Crystal & System & Theory & Remark & Harmonic wavenumber [cm-1] \\
\hline
α-cristobalite SiO2(101) with 4.9 single silanols per nm² & band of the bend of OH bonded to Si (mixed with the Si-O stretch of OH bonded to Si; one mode per cell) at the reacting site before the step O-HfCl3* + H2Se → O-HfCl2(SeH)* + HCl (earlier: HfCl4 binds at O-H and loses Cl as HCl), 1.6 nm² cell & rev-vdW-DF2 & such values missed their lab check in r2SCAN+rVV10 & 895 \\